Calculated properties

Crystal & Space group & System & Functional & Cell volume per atom [A^3/atom] \\
\hline
GaAlAsSb & Pmm2 & - & SevenNet-0 (machine-learned potential) & 26.7 \\
In5GaSb6 & C2/m & at 0.5 GPa & MACE-MPA-0 (machine-learned potential) & 27.5 \\
PtNi3Si4 & P21 & +3% uniaxial strain along [001] & MACE-MPA-0 (machine-learned potential) & 13.1 \\
gamma-MoC & P-6m2 & - & DFT (PBEsol) & 10.1 \\